| Formula | Space group | Method | Remark | AuIn<sub>2</sub>–AuPd<sub>2</sub> mixing energy (Fm-3m endmembers as reference) [meV/atom] |
|---|---|---|---|---|
| Pd<sub>7</sub>InAu<sub>4</sub> | P-43m | rSCAN | doubtful: the cell and its end members may not have kept one structure | -121.5 |
| PdInAu | F-43m | rSCAN | doubtful: the cell and its end members may not have kept one structure | -229.4 |
| PdIn<sub>7</sub>Au<sub>4</sub> | P-43m | r2SCAN | doubtful: the cell and its end members may not have kept one structure | -43.26 |